{"formula": "Ge1 O12 Si4 Sn1", "sg": "C2, No. 5", "case": "-0.8% biaxial strain in the (001) plane", "xc": "GGA-PBEsol", "lattice constant a [Å]": 8.809, "lattice constant b [Å]": 4.864, "lattice constant c [Å]": 11.27, "density [g/cm³]": 3.410, "mean distance to the nearest neighbour [Å]": 1.651, "shortest distance from Ge to its first shell of neighbours [Å]": 1.741}
{"formula": "TiWAl6", "sg": "Cmmm", "xc": "r²SCAN", "volume [Å³/atom]": 15}
{"formula": "Mg1 Se4 Sn1 Zn1", "sg": "C2/m, No. 12", "xc": "GGA-PBE", "lattice constant a [Å]": 13.24, "lattice constant b [Å]": 7.861, "lattice constant c [Å]": 6.862, "density [g/cm³]": 4.941, "mean distance to the nearest neighbour [Å]": 2.550, "β of the conventional cell [°]": 99.34}
{"formula": "cubic hafnium(II) hydride", "xc": "r²SCAN", "remark": "doubtful: the cell is unstable against strain in DFT", "elastic constant C11 [GPa]": 74.64, "elastic constant C12 [GPa]": 200.0, "elastic constant C44 [GPa]": -68.14}